Simulation summary

crystal, space group, case, functional, remark, surface energy σ [J m-2], experiment
Ga2AlAsSb2, No. 44, "(100) surface plane, 8.6 Å slab", GGA-PBE, -, 0.5, -
GeSc2SeTe3, Imm2, "(100) surface, 14.5 Å film", r2SCAN meta-GGA, doubtful: it includes the strain energy of another functional's geometry, 0.1, -
Rb3PtO2, No. 136, "(100) surface plane, 13.0 Å slab", SevenNet-0+D3(BJ) (machine-learned potential), -, 0.4, -
ordered In0.25Ga0.25Al0.5N, No. 82, "(100) surface plane, 6.9 Å slab", GGA-PBE, -, 2.4, -
elemental tantalum, No. 229, "(111) surface plane, 12.5 Å slab", DFT-LDA, -, 3.0, "Ta (bcc, Im-3m): mean surface energy 2.9 J/m² (value for 0 K)"
hexagonal FeSe, P63/mmc, "(10-10) surface, 13.3 Å film", GGA-PBE, -, 0.6, -
trigonal dilithium hexafluorozirconate, -, "(10-10) surface plane, 4.3 Å slab", GGA-PBEsol, -, 0.3, -
nickel monoaluminide, No. 166, "(10-10) surface plane, 5.5 Å slab", SevenNet-l3i5 (machine-learned potential), -, 1.7, -
RuNi, No. 166, "(11-20) surface plane, 5.2 Å slab", GGA-PBEsol, -, 3.0, -
WMo2, No. 164, "(10-10) surface plane, 15.4 Å slab", GGA-PBEsol, -, 3.3, -
ordered In0.5Ga0.5N, No. 8, "(010) surface plane, 6.7 Å slab", GGA-PBEsol, -, 1.5, -
TiRuNiAl, No. 99, "(110) surface plane, 6.5 Å slab", DFT-LDA, doubtful: it includes the strain energy of another functional's geometry, 2.4, -
alpha-quartz silicon(IV) oxide, -, "(0001) surface plane, 5.4 Å slab", DFT-LDA, doubtful: it includes the strain energy of another functional's geometry, 2.6, "SiO2 (quartz, P3121): mean surface energy 0.78 J/m² (powder)"
Mg3Zn2CdTe6, No. 157, "(10-10) surface plane, 13.4 Å slab", MACE-MPA-0 (machine-learned potential), -, 0.2, -
InGaZnO4, R3m, "(11-20) surface, 5.0 Å film", revPBE+D3(BJ), doubtful: it includes the strain energy of another functional's geometry, 1.4, -
Nb2V2CN3, Imm2, "(100) surface, 4.3 Å film", r2SCAN meta-GGA, doubtful: the cell isn't fully relaxed, 3.1, -
nickel trialuminide, No. 62, "(010) surface plane, 11.1 Å slab", EAM (force field), -, 1.4, -
dimagnesium silicate, No. 55, "(010) surface plane, 13.2 Å slab", rigid-ion Morse (force field), -, 1.7, -
anatase TiO2, I41/amd, "(110) surface, 6.6 Å film", DFT-LDA, -, 1.6, "TiO2 (anatase, I41/amd): mean surface energy 0.74 J/m² (anhydrous surface)"
B1 lead monosulfide, -, "(001) surface plane, 8.9 Å slab", GGA-PBEsol, -, 0.3, -
ZrTa2C3, Immm, "(010) surface, 4.6 Å film", r2SCAN meta-GGA, doubtful: it includes the strain energy of another functional's geometry, 1.8, -
beta-trigermanium tetranitride, -, "(0001) surface plane, 7.7 Å slab", DFT-LDA, doubtful: it includes the strain energy of another functional's geometry, 2.4, -
Rb2LiFeF6, No. 164, "(11-20) surface plane, 9.1 Å slab", GGA-PBEsol, doubtful: it includes the strain energy of another functional's geometry, 0.3, -
MnPd4Zn, No. 11, "(010) surface plane, 6.2 Å slab", DFT-LDA, not the ground state; doubtful: it includes the strain energy of another functional's geometry, 2.1, -